First-principles data

PBEsol run on SrFeHgGa2 (P4/mmm) (remark: not the ground state; doubtful) finished: reflectance (589 nm) = 51.46 %, refractive index at 589 nm = 4.296, imaginary part of the refractive index at 589 nm = 2.712, refractive index at 193 nm = 0.947, imaginary part of the refractive index at 193 nm = 1.873
HSE06 run on BaHfO8P2 (P-3m1) (remark: doubtful: it includes the strain energy of another functional's geometry) finished: ΔE_f = -3.08 eV atom⁻¹
M11 run on lead tin magnesium telluride (PbSnMgTe3) (C2/c), C2 atomic arrangement with 71% mixed pairs (remark: doubtful: a label or description may not fit the structure that was computed) finished: onset energy of strong light absorption (abs. coeff. 10/μm) = 5.269 eV, reflectance (589 nm) = 25.70 %, refractive index at 589 nm = 3.057, imaginary part of the refractive index at 589 nm = 0.000, refractive index at 193 nm = 4.115, imaginary part of the refractive index at 193 nm = 3.192
MACE-MPA-0 (machine-learned potential) run on hafnium titanium nickel silicide (HfTi2NiSi4) (Pm) (remark: without LO-TO splitting) finished: ω_max(Γ) = 401 1/cm
SCAN run on AsBrFe2 (R3m) (remark: not the ground state) finished: N(E) within ~0.2 eV of E_F = 0.725 states/eV per atom, ⟨v_F⟩ = 1.834 10⁵ m/s, spin polarization near the Fermi level = -70.42 %, maximum atom-resolved spin moment = 3.119 μB
PBEsol+U run on intermetallic PrAgAl3 (I4mm) finished: net spin moment = 0.42 Bohr magnetons per atom
PBEsol run on AsC2SeZr4 (P-6m2), constrained to the Ti4C2AsSe lattice finished: N(E) within ~0.2 eV of E_F = 0.378 states/eV per atom
PBEsol run on cesium sodium scandium chloride double perovskite, under biaxial strain of -2% in the (001) plane finished: E_strain = 3.820 meV per atom, mean in-plane stress (negative in compression) = -1.147 GPa